Computed values

| Compound | Symmetry | Theory | Volume [Å³ per atom] |
|---|---|---|---|
| Na2(OH)I | I4/mmm | PBE | 30.3 |